| compound | symmetry | system | method | remark | result | experiment |
|---|---|---|---|---|---|---|
| CaMnS2O8 | C2/m | on the lattice of CaCoS2O8 | r²SCAN | - | largest spin moment on one atom 4.370 μB | - |
| BaSr3SnGe3 | Pmm2 | - | vdW-DF-cx | - | calculated band gap 0.00 eV | - |
| ordered InP0.2Sb0.8 | I-4 | - | PET-OMat-S+D3(BJ) (machine-learned potential) | without LO-TO splitting | top optical phonon 294 cm⁻¹ | - |
| CaRh3SiGe | P-6m2 | - | PET-MAD-S 1.6 (machine-learned potential) | - | bulk modulus 149 GPa | - |
| Cd3Mg3S2Se4 | P3m1 | - | PBEsol | - | lowest optical phonon at the zone centre (negative if imaginary) 23.62 cm⁻¹ | - |
| ZrSe2 | R-3m | - | HLE17 | - | calculated band gap 0.69 eV | ZrSe2 (1T, P-3m1): band gap = 1.1 eV |
| InGaAl2Sb4 | P-4m2 | - | vdW-DF3-opt2 | - | calculated smallest direct gap 0.299 eV | - |
| VFe2 | I4/mmm | - | MACE-MPA-0 (machine-learned potential) | - | elastic constant C44 94.61 GPa; Poisson's ratio (Hill average) 0.307; longitudinal speed of sound in a polycrystal 6.043 km/s; transverse speed of sound in a polycrystal 3.190 km/s; elastic Debye temperature 462.2 K | - |
| Mn2GeSe4 | Cmmm | - | HISS | not the ground state; doubtful | calculated smallest direct gap 1.197 eV | - |
| Nb2PdSi2 | Immm | +1.5% strain applied along the [100] axis | LDA | - | density of states within about 0.2 eV of the Fermi level 0.329 states/eV per atom; energy relative to the unstrained cell 2.412 meV/atom; uniaxial stress, positive in tension 3.518 GPa | - |
| BaCaLi2Zn2 | P-3m1 | - | PBEsol | - | elastic constant C33 25.58 GPa; elastic constant C44 7.76 GPa; Poisson's ratio (Hill average) 0.323; longitudinal speed of sound in a polycrystal 3.094 km/s; transverse speed of sound in a polycrystal 1.583 km/s; elastic Debye temperature 178.0 K | - |
| Y2PbSnO6 | R-3 | - | BLYP | - | volume 16.7 Å³ per atom | - |
| B2PAs | I-42d | - | GLLB-SC | - | calculated smallest direct gap 1.930 eV | - |
| Al3InTe4 | I-42m | - | PBEsol | - | volume 27.1 Å³ per atom | - |
| 3C-SiC | F-43m | sheared by +1.5% between the [110] and [001] axes | DD-RSH-CAM | - | calculated smallest direct gap 5.890 eV | unstrained SiC (cubic, F-43m): smallest direct gap = 6.0 eV (300 K) |
| KPtO6I | P312 | - | r²SCAN | without LO-TO splitting | top optical phonon 669 cm⁻¹ | - |
| InB3P2As2 | Cm | - | PET-OMAD-S (machine-learned potential) | - | bulk modulus 112 GPa | - |
| Rh2PtCoAl4 | R-3m | - | PBEsol | - | bulk modulus 201 GPa | - |
| In2Au3Sb5 | R3m | - | PBEsol | - | density 7.726 g/cm³; mean distance to the nearest neighbour 2.685 Å; lattice constant a 4.467 Å; lattice constant c 53.33 Å; mean distance from the Au site to its 4 nearest neighbours 2.661 Å | - |
| Ba2Sr2Mg4Si3Ge | I4mm | - | PET-OMAD-S (machine-learned potential) | - | energy of formation -0.45 eV per atom | - |
| VAuAl | P63/mmc | - | r²SCAN | not the ground state | energy of formation -0.36 eV per atom | - |
| Fr2KInH2F4 | I4/mmm | - | HSE06 | - | calculated smallest direct gap 6.443 eV; shear modulus (Hill average) 14.00 GPa; Young's modulus (Hill average) 35.79 GPa; elastic constant C11 53.67 GPa; elastic constant C12 22.59 GPa; elastic constant C13 14.07 GPa | - |
| K2TaNbO6 | Imm2 | +1% equibiaxial strain in (010) | MACE-MPA-0 (machine-learned potential) | - | energy relative to the unstrained cell 1.412 meV/atom; mean in-plane stress, positive in tension 1.605 GPa | - |
| CdGeN2 | I-42d | +1.6% biaxial strain in the (001) plane, other dimensions held | HSE06 | - | calculated band gap 1.84 eV | - |
| RbIn2ClBr2 | I4/mmm | at the lattice parameters of KIn2ClBr2 | r²SCAN | - | mean electronic relative permittivity 4.640; long-wavelength refractive index (mean over directions) 2.154 | - |
| TaAuZn4 | P6/mmm | - | SevenNet-0 (machine-learned potential) | - | lowest optical phonon at the zone centre (negative if imaginary) 41.11 cm⁻¹ | - |
| Sr2GeO4 | Ama2 | - | HSE06 | - | calculated smallest direct gap 4.976 eV; energy relative to the P21/c structure 50.24 meV/atom | - |
| TiPdNiIn | F-43m | - | HSE06 | - | bulk modulus 159 GPa | - |
| CsScTe2 | P63/mmc | - | MACE-MPA-0 (machine-learned potential) | - | shear modulus (Hill average) 15.67 GPa; Young's modulus (Hill average) 39.59 GPa; elastic constant C11 45.16 GPa; elastic constant C12 18.20 GPa; elastic constant C13 16.19 GPa; elastic constant C33 61.01 GPa | - |
| BaHBrCl | Pm | +1% equibiaxial strain in (001) | r²SCAN | - | volume 27.5 Å³ per atom | - |
| Mg2PbSiAs4 | I-4 | - | SevenNet-l3i5 (machine-learned potential) | without LO-TO splitting | top optical phonon 350 cm⁻¹ | - |
| VPd | P4/nmm | - | r²SCAN | - | volume 14.1 Å³ per atom | - |